Within DFT-PBEsol, Al6 O1 S2 Se6 [Imm2] is found to have an E_mix (ref. Al2SSe2 and Al2OSe2, both Imm2) of 0.907 meV/atom and a mh* (harmonic average over directions) of 1.984 m0.